Computed values

N2TiZn in P3m1, trigonal | r²SCAN | E(VB) − E(VB−1) 0.00 eV